Relaxed structures from a DFT study of interstitial Ni at the Si core of the Frank partial of vacancy type in SiC (P63mc)

They can include metastable forms and reference structures, such as a clean host or a free molecule. Learned potentials proposed many of the starting structures, and made any amorphous part.

The defect in the dipole's cell (C360NiSi360), relaxed in r2SCAN:
721
Lattice="15.9459 -19.0004 0.0069 16.0182 19.0004 0.1043 0 0 12.3107" pbc="T T T"
Si 19.472 -8.435 0.049
C 21.25 -9 0.053
C 14.197 -6.483 0.05
C 19.481 -6.547 0.073
Si 15.984 -5.927 0.069
Si 21.235 -5.868 0.076
C 16.033 -4.057 0.106
C 21.254 -4 0.096
C 10.71 -3.703 0.067
Si 17.797 -3.437 0.111
Si 12.551 -3.334 0.104
C 8.987 2.86 0.12
Si 21.248 3.995 0.145
C 10.687 5.597 0.117
Si 7.114 5.74 0.067
C 16.011 5.925 0.124
C 21.274 5.855 0.104
Si 12.456 6.365 0.12
Si 17.77 6.569 0.115
C 7.123 7.647 0.066
C 12.467 8.242 0.098
C 17.769 8.46 0.09
Si 10.657 8.667 0.089
Si 15.993 9.07 0.091
C 10.66 10.547 0.069
C 17.876 -1.564 0.152
C 12.694 -1.51 0.187
Si 10.982 -0.871 0.236
Si 16.136 -0.935 0.162
Si 21.36 -0.912 0.152
C 16.128 0.929 0.194
Si 14.392 1.548 0.209
Si 19.541 1.552 0.223
C 14.295 3.406 0.163
C 19.493 3.422 0.156
Si 10.733 3.739 0.155
Si 16.033 4.053 0.153
C 11.044 0.916 0.295
C 21.277 0.917 0.304
Si 9.223 1.021 0.398
Si 6.351 0.232 1.222
C 4.488 -0.356 1.343
C 25.261 0.464 1.336
C 7.998 -3.313 1.405
C 2.627 -2.901 1.443
Si 4.455 -2.304 1.416
Si 0.784 0.325 1.422
C 16.777 -16.751 1.466
C 18.613 -14.199 1.518
C 13.229 -14.028 1.498
Si 15.028 -13.483 1.511
Si 20.402 -13.52 1.547
C 15.039 -11.564 1.541
C 9.726 -11.084 1.518
Si 13.284 -10.814 1.535
C 7.944 -8.377 1.499
Si 11.514 -8.138 1.537
C 6.165 -5.669 1.474
Si 7.97 -5.218 1.46
Si 24.236 -1.105 1.536
C 30.89 -0.304 1.534
Si 27.189 0.539 1.474
C 6.345 2.284 1.478
Si 2.659 2.878 1.467
C 20.398 -11.59 1.574
Si 18.605 -10.996 1.561
C 18.597 -9.095 1.581
C 13.266 -8.922 1.554
C 23.923 -8.754 1.602
Si 16.83 -8.454 1.577
Si 22.117 -8.31 1.597
C 16.845 -6.565 1.604
C 22.118 -6.44 1.611
C 11.521 -6.258 1.555
Si 18.611 -5.936 1.615
Si 13.341 -5.827 1.591
Si 23.866 -5.716 1.602
C 18.649 -4.063 1.644
C 13.4 -3.979 1.639
C 23.847 -3.894 1.598
Si 20.399 -3.404 1.644
Si 9.817 -3.009 1.609
Si 25.502 -2.984 1.593
C 29.108 -2.936 1.562
C 27.36 2.534 1.56
Si 29.183 3.034 1.572
Si 8.035 3.303 1.632
Si 23.874 3.809 1.573
C 8.026 5.212 1.618
C 23.929 5.656 1.586
Si 25.749 6.021 1.602
Si 9.774 6.088 1.647
Si 20.413 6.512 1.641
C 9.793 7.971 1.63
Si 7.979 8.367 1.606
C 15.123 8.415 1.634
C 20.416 8.395 1.62
Si 23.991 8.734 1.606
Si 13.328 8.929 1.632
Si 18.654 9.077 1.624
C 13.318 10.827 1.611
C 18.641 10.976 1.606
Si 11.511 11.285 1.604
Si 22.201 11.421 1.6
Si 16.858 11.629 1.604
C 11.498 13.201 1.593
C 16.842 13.552 1.584
Si 13.218 14.079 1.582
Si 18.638 14.174 1.575
Si 14.97 16.755 1.552
Si 15.185 -3.416 1.65
C 15.281 -1.553 1.699
C 20.495 -1.543 1.686
Si 13.553 -0.916 1.725
Si 18.735 -0.937 1.695
Si 16.961 1.561 1.732
C 11.68 3.317 1.706
C 16.897 3.437 1.696
C 22.09 3.365 1.688
Si 13.411 3.984 1.697
Si 18.641 4.056 1.69
C 13.371 5.834 1.663
C 18.64 5.931 1.657
Si 15.125 6.53 1.658
C 9.951 -1.179 1.804
C 13.57 0.925 1.757
C 18.699 0.928 1.752
Si 11.83 1.503 1.809
Si 22.169 1.519 1.879
C 8.764 -0.069 2.045
C 7.28 -0.557 2.609
Si 24.48 1.282 2.823
Si 7.179 -2.506 2.898
Si 3.561 0.306 2.915
C 14.035 -16.687 3.002
Si 15.868 -16.095 3.011
C 15.909 -14.169 3.045
Si 12.378 -13.288 3.042
Si 8.846 -7.84 3.038
C 8.833 -5.942 3.017
Si 5.312 -4.944 3.006
C 5.345 -3 2.966
C 1.714 -0.324 2.952
C 28.056 -0.266 3.038
C 3.581 2.238 2.998
Si 5.4 2.907 3.026
Si 17.709 -13.555 3.061
C 17.714 -11.635 3.093
C 12.381 -11.374 3.069
Si 15.94 -10.965 3.086
Si 21.261 -10.888 3.122
Si 10.635 -10.556 3.058
C 15.935 -9.07 3.108
C 21.251 -8.999 3.13
C 10.6 -8.666 3.069
Si 14.179 -8.36 3.1
Si 19.473 -8.435 3.127
Si 24.797 -8.048 3.142
C 14.198 -6.483 3.127
C 24.8 -6.176 3.14
Si 15.984 -5.927 3.146
Si 10.662 -5.566 3.094
Si 26.523 -5.277 3.136
C 10.71 -3.703 3.145
Si 22.995 -3.318 3.137
C 26.496 -3.346 3.13
Si 28.159 -2.336 3.1
C 23.163 -1.421 3.111
Si 29.957 0.358 3.071
C 24.695 3.101 3.089
Si 26.54 3.336 3.108
C 5.379 4.869 3.079
C 26.596 5.26 3.133
Si 7.114 5.741 3.144
Si 23.07 6.34 3.135
C 7.123 7.649 3.142
C 23.073 8.214 3.143
C 10.661 10.553 3.144
C 21.303 10.852 3.142
C 15.973 10.977 3.146
Si 14.174 11.544 3.143
Si 19.538 11.588 3.14
C 14.146 13.488 3.123
C 19.529 13.508 3.118
Si 15.928 14.186 3.117
C 15.9 16.116 3.095
Si 17.725 16.751 3.083
C 19.482 -6.546 3.15
Si 21.237 -5.867 3.153
C 16.034 -4.057 3.183
C 21.257 -4 3.173
Si 17.798 -3.437 3.189
Si 12.55 -3.334 3.182
C 17.878 -1.564 3.23
Si 16.137 -0.935 3.24
Si 21.366 -0.912 3.229
C 8.987 2.86 3.197
C 14.295 3.406 3.241
C 19.492 3.423 3.233
Si 10.733 3.739 3.232
Si 21.246 3.996 3.222
Si 16.033 4.053 3.231
C 10.687 5.597 3.194
C 16.01 5.926 3.201
C 21.273 5.857 3.181
Si 12.456 6.366 3.197
Si 17.769 6.57 3.192
C 12.465 8.243 3.175
C 17.767 8.462 3.168
Si 10.657 8.671 3.165
Si 21.319 8.962 3.154
Si 15.99 9.073 3.168
C 12.694 -1.51 3.265
Si 10.982 -0.871 3.314
C 16.129 0.929 3.272
Si 14.392 1.547 3.286
Si 19.543 1.552 3.3
C 11.044 0.916 3.373
C 21.281 0.918 3.381
Si 9.223 1.021 3.476
Si 6.351 0.232 4.3
C 4.489 -0.356 4.421
C 25.256 0.468 4.416
C 16.777 -16.751 4.545
Si 7.97 -5.218 4.538
C 7.998 -3.313 4.482
C 2.626 -2.901 4.519
Si 4.455 -2.304 4.493
Si 0.783 0.325 4.501
Si 2.659 2.878 4.545
C 18.613 -14.2 4.596
C 13.229 -14.028 4.576
Si 15.028 -13.483 4.589
Si 20.402 -13.52 4.624
C 15.039 -11.564 4.619
C 9.726 -11.082 4.592
Si 18.605 -10.996 4.639
Si 13.284 -10.813 4.612
C 13.266 -8.922 4.631
C 7.944 -8.377 4.577
Si 11.514 -8.138 4.615
C 11.521 -6.258 4.633
C 6.164 -5.669 4.552
C 29.107 -2.935 4.649
Si 24.238 -1.102 4.617
C 30.888 -0.305 4.613
Si 27.184 0.538 4.554
C 6.345 2.284 4.556
C 27.36 2.535 4.636
Si 23.872 3.815 4.646
Si 14.969 16.755 4.632
C 20.398 -11.59 4.651
C 18.597 -9.095 4.658
C 23.923 -8.754 4.679
Si 16.83 -8.454 4.654
Si 22.117 -8.309 4.674
C 16.846 -6.565 4.681
C 22.119 -6.44 4.689
Si 18.612 -5.936 4.692
Si 13.341 -5.827 4.669
Si 23.867 -5.715 4.679
C 18.65 -4.063 4.721
C 13.4 -3.979 4.716
C 23.848 -3.893 4.678
Si 15.185 -3.416 4.728
Si 20.401 -3.404 4.721
Si 9.817 -3.009 4.687
Si 25.503 -2.982 4.671
Si 29.182 3.034 4.65
Si 8.035 3.303 4.71
C 8.026 5.212 4.696
C 23.928 5.661 4.66
C 13.371 5.834 4.74
C 18.64 5.931 4.734
Si 25.749 6.023 4.672
Si 9.774 6.088 4.724
Si 15.125 6.53 4.735
Si 20.413 6.513 4.718
C 9.793 7.971 4.705
Si 7.979 8.367 4.683
C 15.123 8.416 4.711
C 20.416 8.395 4.697
Si 23.991 8.735 4.683
Si 13.327 8.929 4.708
Si 18.654 9.077 4.702
C 13.318 10.828 4.683
C 18.641 10.976 4.682
Si 11.51 11.286 4.679
Si 22.201 11.422 4.678
Si 16.858 11.629 4.68
C 11.497 13.202 4.667
C 16.842 13.552 4.658
Si 13.217 14.08 4.659
Si 18.638 14.174 4.652
C 15.281 -1.553 4.776
C 20.499 -1.543 4.763
Si 13.553 -0.916 4.802
Si 18.737 -0.937 4.773
C 13.571 0.925 4.835
C 18.701 0.928 4.829
Si 16.962 1.561 4.81
C 11.68 3.317 4.783
C 16.897 3.436 4.773
C 22.089 3.369 4.764
Si 13.411 3.984 4.774
Si 18.641 4.056 4.767
C 9.95 -1.179 4.882
Si 11.83 1.503 4.886
Si 22.168 1.524 4.957
C 8.764 -0.069 5.123
C 7.28 -0.557 5.687
Si 24.47 1.298 5.89
C 5.344 -3.001 6.043
Si 7.179 -2.507 5.976
C 1.712 -0.325 6.03
Si 3.56 0.306 5.993
C 14.034 -16.684 6.081
Si 15.867 -16.094 6.09
C 15.909 -14.167 6.123
Si 17.709 -13.554 6.139
Si 12.379 -13.281 6.118
C 12.382 -11.369 6.146
Si 10.635 -10.556 6.135
C 10.6 -8.666 6.146
Si 8.846 -7.84 6.116
C 8.833 -5.942 6.095
Si 5.312 -4.944 6.083
C 28.054 -0.253 6.122
C 3.581 2.237 6.075
Si 5.399 2.906 6.103
C 17.715 -11.634 6.17
Si 15.941 -10.964 6.163
Si 21.262 -10.888 6.199
C 15.935 -9.069 6.185
C 21.251 -8.999 6.207
Si 14.179 -8.36 6.177
Si 19.473 -8.435 6.204
Si 24.796 -8.051 6.219
C 14.197 -6.483 6.205
C 19.482 -6.546 6.227
C 24.799 -6.178 6.218
Si 15.984 -5.927 6.224
Si 21.237 -5.866 6.23
Si 10.662 -5.566 6.172
Si 26.524 -5.288 6.213
C 10.71 -3.703 6.222
C 26.498 -3.355 6.206
Si 22.995 -3.316 6.215
Si 28.155 -2.336 6.193
C 23.169 -1.42 6.194
Si 29.953 0.359 6.151
C 24.693 3.115 6.16
Si 26.535 3.366 6.174
C 5.379 4.869 6.156
C 26.594 5.278 6.203
Si 7.113 5.74 6.221
Si 23.071 6.341 6.212
C 7.123 7.647 6.219
C 23.074 8.215 6.22
C 17.769 8.46 6.245
Si 10.657 8.668 6.241
Si 21.319 8.962 6.231
Si 15.993 9.07 6.245
C 10.66 10.548 6.218
C 21.303 10.852 6.219
C 15.977 10.971 6.223
Si 14.178 11.532 6.214
Si 19.537 11.588 6.217
C 14.155 13.466 6.189
C 19.528 13.508 6.195
Si 15.93 14.181 6.193
C 15.905 16.112 6.171
Si 17.726 16.75 6.159
C 16.034 -4.057 6.261
C 21.257 -3.999 6.251
Si 17.797 -3.437 6.266
Si 12.55 -3.334 6.259
C 17.877 -1.564 6.306
C 12.694 -1.51 6.343
Si 16.136 -0.935 6.317
Si 21.367 -0.912 6.31
C 16.129 0.929 6.349
C 8.987 2.86 6.275
C 14.295 3.406 6.318
C 19.493 3.423 6.311
Si 10.733 3.739 6.31
Si 21.246 3.998 6.299
Si 16.033 4.053 6.308
C 10.687 5.597 6.271
C 16.011 5.925 6.278
C 21.274 5.858 6.259
Si 12.456 6.365 6.274
Si 17.77 6.569 6.27
C 12.466 8.242 6.252
Si 10.982 -0.871 6.392
Si 14.392 1.548 6.363
Si 19.543 1.552 6.378
C 11.044 0.916 6.45
C 21.282 0.919 6.459
Si 9.223 1.021 6.554
Si 6.351 0.232 7.377
C 4.488 -0.356 7.498
C 25.239 0.497 7.486
C 16.775 -16.751 7.623
C 6.164 -5.669 7.63
Si 7.969 -5.218 7.615
C 7.998 -3.313 7.56
C 2.626 -2.902 7.597
Si 4.455 -2.304 7.571
Si 0.778 0.322 7.579
Si 27.182 0.626 7.611
C 6.345 2.284 7.633
Si 2.657 2.877 7.623
C 18.613 -14.2 7.674
C 13.231 -14.017 7.653
Si 15.03 -13.477 7.667
Si 20.402 -13.52 7.702
C 15.041 -11.56 7.697
C 20.398 -11.59 7.729
C 9.727 -11.082 7.671
Si 18.606 -10.995 7.716
Si 13.285 -10.811 7.69
C 18.598 -9.095 7.736
C 13.266 -8.921 7.709
Si 16.83 -8.453 7.732
C 7.944 -8.377 7.654
Si 11.514 -8.138 7.692
C 11.521 -6.258 7.711
Si 13.341 -5.827 7.746
Si 25.519 -2.999 7.745
C 29.142 -3 7.7
Si 24.237 -1.091 7.705
C 30.879 -0.311 7.693
C 27.349 2.592 7.692
Si 29.182 3.05 7.726
Si 23.873 3.817 7.724
C 23.929 5.662 7.739
C 11.498 13.18 7.741
C 16.841 13.55 7.736
Si 13.231 14.035 7.723
Si 18.638 14.173 7.73
Si 14.979 16.745 7.709
C 23.921 -8.76 7.754
Si 22.117 -8.31 7.751
C 16.846 -6.565 7.759
C 22.119 -6.439 7.766
Si 18.611 -5.936 7.77
Si 23.867 -5.715 7.758
C 18.649 -4.063 7.798
C 13.4 -3.979 7.794
C 23.849 -3.887 7.756
Si 15.185 -3.416 7.805
Si 20.399 -3.404 7.798
Si 9.817 -3.009 7.764
C 20.493 -1.543 7.839
Si 18.734 -0.936 7.849
Si 8.035 3.303 7.787
C 22.089 3.369 7.842
Si 18.642 4.056 7.845
C 8.025 5.212 7.773
C 13.372 5.834 7.818
C 18.641 5.931 7.812
Si 25.749 6.024 7.751
Si 9.774 6.087 7.802
Si 15.126 6.529 7.813
Si 20.414 6.513 7.797
C 9.794 7.97 7.783
Si 7.978 8.363 7.76
C 15.125 8.413 7.789
C 20.417 8.395 7.775
Si 23.991 8.734 7.761
Si 13.33 8.926 7.786
Si 18.655 9.077 7.779
C 13.322 10.822 7.761
C 18.642 10.975 7.76
Si 11.512 11.271 7.753
Si 22.201 11.421 7.756
Si 16.858 11.627 7.758
C 15.281 -1.553 7.854
Si 13.553 -0.916 7.88
C 13.571 0.925 7.912
C 18.699 0.928 7.906
Si 16.961 1.561 7.887
C 11.68 3.317 7.861
C 16.897 3.437 7.851
Si 13.411 3.984 7.852
C 9.95 -1.179 7.96
Si 11.83 1.503 7.964
Si 22.163 1.525 8.039
C 8.764 -0.069 8.2
C 7.28 -0.557 8.764
Si 24.456 1.304 8.972
C 5.344 -3.001 9.121
Si 7.179 -2.507 9.054
C 1.712 -0.326 9.107
Si 3.56 0.305 9.07
C 14.04 -16.667 9.156
Si 15.867 -16.087 9.166
C 15.912 -14.162 9.201
Si 17.71 -13.552 9.216
Si 12.38 -13.279 9.197
C 17.716 -11.633 9.248
C 12.382 -11.368 9.224
Si 15.942 -10.963 9.241
Si 10.635 -10.556 9.214
C 10.6 -8.666 9.225
Si 8.846 -7.84 9.194
C 8.833 -5.942 9.172
Si 10.662 -5.566 9.249
Si 5.311 -4.944 9.161
C 28.046 0.016 9.181
Si 29.934 0.377 9.223
C 3.581 2.237 9.153
Si 5.399 2.906 9.181
C 24.693 3.116 9.243
C 5.379 4.869 9.234
Si 17.727 16.749 9.238
Si 21.262 -10.888 9.277
C 15.936 -9.068 9.263
C 21.251 -8.999 9.285
Si 14.179 -8.359 9.255
Si 19.472 -8.435 9.282
Si 24.79 -8.066 9.297
C 14.197 -6.482 9.283
C 19.482 -6.547 9.305
C 24.786 -6.202 9.296
Si 15.984 -5.927 9.301
Si 21.236 -5.868 9.309
Si 26.505 -5.353 9.294
C 16.033 -4.057 9.338
C 21.255 -4 9.328
C 10.71 -3.703 9.3
C 26.471 -3.481 9.292
Si 17.797 -3.437 9.344
Si 12.55 -3.334 9.337
Si 22.991 -3.316 9.293
Si 28.208 -2.617 9.263
C 23.148 -1.42 9.265
Ni 26.573 -1.308 9.307
Si 26.536 3.362 9.26
C 26.596 5.276 9.288
C 10.687 5.597 9.349
Si 7.114 5.74 9.299
C 21.274 5.857 9.338
Si 23.072 6.34 9.292
Si 17.771 6.569 9.348
C 7.123 7.647 9.298
C 12.467 8.241 9.33
C 23.075 8.214 9.299
C 17.77 8.46 9.323
Si 10.658 8.666 9.32
Si 21.32 8.962 9.31
Si 15.993 9.069 9.324
C 10.66 10.546 9.299
C 21.303 10.851 9.297
C 15.977 10.97 9.302
Si 14.178 11.529 9.298
Si 19.537 11.588 9.295
C 14.152 13.466 9.278
C 19.527 13.508 9.273
Si 15.93 14.177 9.273
C 15.906 16.109 9.25
C 17.877 -1.564 9.384
C 12.694 -1.51 9.42
Si 16.136 -0.935 9.395
Si 21.355 -0.911 9.385
C 16.128 0.929 9.427
Si 14.392 1.547 9.441
C 8.987 2.86 9.353
C 14.295 3.406 9.396
C 19.492 3.423 9.389
Si 10.733 3.739 9.387
Si 21.247 3.996 9.378
Si 16.033 4.053 9.386
C 16.011 5.925 9.356
Si 12.457 6.364 9.352
Si 10.982 -0.871 9.469
C 11.044 0.916 9.528
C 21.274 0.919 9.538
Si 19.539 1.553 9.457
Si 9.223 1.021 9.631
Si 6.351 0.232 10.455
C 7.998 -3.313 10.638
Si 4.455 -2.304 10.649
C 4.488 -0.356 10.576
C 25.244 0.473 10.552
C 16.775 -16.751 10.698
C 13.231 -14.018 10.732
Si 15.03 -13.477 10.744
C 9.727 -11.083 10.75
C 7.944 -8.378 10.732
C 6.164 -5.669 10.708
Si 7.969 -5.218 10.693
C 2.626 -2.902 10.676
Si 0.777 0.323 10.653
Si 27.2 0.629 10.729
C 6.345 2.284 10.711
Si 2.658 2.877 10.7
C 18.613 -14.199 10.751
Si 20.402 -13.52 10.78
C 15.041 -11.56 10.774
C 20.398 -11.59 10.807
Si 18.606 -10.995 10.794
Si 13.285 -10.812 10.768
C 18.597 -9.095 10.814
C 13.266 -8.921 10.787
C 23.921 -8.761 10.837
Si 16.83 -8.454 10.81
Si 22.116 -8.311 10.83
Si 11.514 -8.138 10.77
C 16.845 -6.565 10.837
C 22.116 -6.441 10.845
C 11.521 -6.258 10.789
Si 18.611 -5.936 10.847
Si 13.341 -5.827 10.824
Si 23.863 -5.719 10.836
C 23.841 -3.893 10.833
Si 9.817 -3.009 10.842
Si 25.506 -3.004 10.841
C 29.145 -3.007 10.826
Si 24.225 -1.106 10.763
C 30.878 -0.31 10.763
C 27.349 2.588 10.812
Si 29.184 3.049 10.806
Si 23.875 3.813 10.807
C 23.929 5.659 10.82
Si 25.749 6.022 10.834
Si 7.978 8.363 10.84
Si 23.991 8.734 10.84
C 13.323 10.822 10.843
C 18.642 10.975 10.838
Si 11.513 11.27 10.841
Si 22.201 11.421 10.833
Si 16.858 11.627 10.837
C 11.5 13.177 10.83
C 16.841 13.549 10.816
Si 13.232 14.033 10.83
Si 18.638 14.173 10.808
Si 14.98 16.744 10.787
C 18.649 -4.063 10.876
C 13.4 -3.979 10.871
Si 15.185 -3.416 10.883
Si 20.398 -3.404 10.876
C 15.281 -1.553 10.932
C 20.492 -1.543 10.918
Si 18.733 -0.937 10.928
Si 8.035 3.303 10.865
C 11.68 3.317 10.939
C 16.897 3.437 10.929
C 22.092 3.364 10.921
Si 13.411 3.984 10.93
Si 18.641 4.056 10.923
C 8.025 5.212 10.851
C 13.372 5.834 10.896
C 18.641 5.931 10.89
Si 9.774 6.087 10.88
Si 15.126 6.528 10.891
Si 20.413 6.512 10.875
C 9.794 7.97 10.862
C 15.125 8.413 10.867
C 20.417 8.394 10.853
Si 13.33 8.925 10.865
Si 18.655 9.076 10.857
C 9.951 -1.179 11.037
Si 13.553 -0.916 10.957
C 13.57 0.925 10.99
C 18.697 0.928 10.985
Si 11.83 1.503 11.041
Si 16.96 1.561 10.966
Si 22.165 1.518 11.114
C 8.764 -0.069 11.278
C 7.28 -0.557 11.842
Si 7.179 -2.507 12.132
Si 3.56 0.306 12.148
Si 24.473 1.282 12.063
C 14.036 -16.683 12.233
Si 15.868 -16.093 12.243
C 8.833 -5.942 12.25
Si 5.312 -4.944 12.239
C 5.344 -3 12.199
C 1.712 -0.324 12.183
C 3.581 2.237 12.23
C 15.91 -14.167 12.278
Si 17.709 -13.554 12.294
Si 12.378 -13.283 12.276
C 17.715 -11.634 12.326
C 12.381 -11.371 12.302
Si 15.941 -10.964 12.319
Si 10.635 -10.557 12.292
C 15.935 -9.069 12.342
C 10.6 -8.667 12.303
Si 14.179 -8.36 12.333
Si 8.846 -7.84 12.271
Si 10.662 -5.566 12.327
Si 28.157 -2.34 12.319
C 23.159 -1.422 12.343
C 28.066 -0.248 12.266
Si 29.957 0.361 12.302
Si 5.399 2.906 12.258
C 24.694 3.102 12.324
C 5.379 4.869 12.312
C 15.906 16.113 12.331
Si 17.727 16.75 12.317
Si 21.261 -10.889 12.355
Si 24.796 -8.052 12.375
C 24.799 -6.18 12.373
Si 26.525 -5.29 12.371
C 26.499 -3.358 12.366
Si 22.991 -3.319 12.372
Si 26.536 3.36 12.351
C 26.594 5.273 12.373
Si 23.071 6.339 12.37
C 23.074 8.213 12.377
Si 21.319 8.962 12.387
C 21.303 10.851 12.375
C 15.977 10.971 12.381
Si 14.178 11.532 12.382
Si 19.537 11.588 12.373
C 14.156 13.465 12.368
C 19.528 13.508 12.351
Si 15.931 14.18 12.353
